Simulation summary

When gold sulfide (Au2S) (Pn-3m) is calculated with DFT-r2SCAN, the computed Kane energy of the transition across the least direct gap is 7.87 eV.

When cesium gold sulfide (CsAu3S2) (P-3m1) is calculated with DFT-r2SCAN, the computed Kane energy of the transition across the least direct gap is 3.55 eV.

When Ca2MgGaN3 (Cm) (gap: HSE06, wavelength: 589, thickness: 500) is calculated with DFT-r2SCAN, the computed Kane energy of the transition across the least direct gap is 2.01 eV.

We ran r2SCAN+D4 on lithium titanium sulfide (Li2TiS3) (C2/m) and found that its computed Kane energy of the transition across the least direct gap is 0.00 eV.

We ran DFT-r2SCAN on Ca3AsCl3 (Pm-3m) and found that its computed Kane energy of the transition across the least direct gap is 2.16 eV.

We ran r2SCAN+rVV10 on monoclinic NaSbS2 (C2/c) (gap: HSE06, wavelength: 589, thickness: 500) and found that its computed Kane energy of the transition across the least direct gap is 0.00 eV.

We ran DFT-r2SCAN on antifluorite Rb2Te (Fm-3m) and found that its computed Kane energy of the transition across the least direct gap is 4.72 eV.